Calculations on Na9ScMo6O24 in R-3 with HSE06, with r2SCAN's spin-orbit correction yield a calculated photodiode band gap of 5.72 eV.